{"compound": "Zr2FeIn", "space_group": "P4/mmm", "system": "(110) surface, 8.9 Å film", "method": "DFT (LDA)", "net spin moment [μB per atom]": 0.00}